First-principles data

| formula | space group | theory | result |
|---|---|---|---|
| Sr3Mg6In5 | Immm, orthorhombic | r2SCAN | interband ε2 (0.5 eV) 43; interband ε2 (0.75 eV) 29; interband ε2 (1 eV) 30; interband ε2 (1.25 eV) 32; interband ε2 (1.5 eV) 37; interband ε2 (2 eV) 28 |
| Na4CdTl3 | P-4m2 | r2SCAN | mean Bader basin volume (Na) 10.8 Å³; mean Bader basin volume (Cd) 36.2 Å³; mean Bader basin volume (Tl) 41.6 Å³ |
| Ni2Pd3Zn | Cmmm, orthorhombic | r2SCAN | states at the Fermi level 0.53 per eV per atom |
| Mg2Mn2Ta2O9 | P-3c1 | r²SCAN+U | energy above hull 0.0 meV/atom; density 6.52 g/cm³; formation energy with spin-orbit coupling -2.903 eV/atom |
| SrCu2AlS4 | I-42m, tetragonal | r2SCAN | field gradient Vzz (Sr) 0.06 ×10²¹ V/m²; field gradient's asymmetry (Sr) 0.00; quadrupole coupling size (Sr) 0.431 MHz; highest NQR line (Sr) 0.072 MHz; field gradient Vzz (Cu) 1.61 ×10²¹ V/m²; field gradient's asymmetry (Cu) 0.00 |
| Cs2Sn2Sb2Te | C2/m, monoclinic | r²SCAN+rVV10 | volume 43.7 Å³ per atom |
| BaFe(PO4)2 | C2/m, monoclinic | r²SCAN+U | elastic constant (C46) 3.7 GPa |
| ZnMn2Cl6 | C2/c, monoclinic | r²SCAN+U+rVV10 shifted to the HSE06 gap | refractive index at long wavelengths 1.82; electronic permittivity 3.33; refractive index at 589 nm 1.86; birefringence at long wavelengths 0.016; birefringence at 589 nm 0.017; Abbe number 38 |